First-principles data

Calculations on MgIn4As4Se in R3m with DFT-r2SCAN yield a volume per atom of 28.2 A^3/atom.